First-principles data

crystal & system & functional & remark & result \\
\hline
tetragonal P42/nmc phase of Hf0.5Zr0.5O2 with Ge on 6.25% of the cation sublattice and charge-uncompensated vacancies on 1.56% of the O sublattice & zero stress, one Hf15Zr15Ge2O63 special quasirandom structure (SQS) & DFT-LDA & the same calculation in r2SCAN+rVV10 missed its lab check; functionals disagree widely & εr^S (static, mean) 41.9; ε_min^S (static, smallest principal value) 21.5; intermediate principal value of the clamped static dielectric tensor 49.1; largest principal static dielectric constant at fixed strain 55.0 \\
isolated Mg⁰–Si⁰ atom pair & lowest electronic state found, relative to the separated-atom limit & scalar-relativistic LDA & not checked against measurements & interatomic potential at 1.4 Å 11.98 eV; interatomic potential at 1.5 Å 8.450 eV; interatomic potential at 1.6 Å 5.591 eV; interatomic potential at 1.8 Å 1.790 eV; interatomic potential at 2 Å -0.217 eV; interatomic potential at 2.2 Å -1.142 eV \\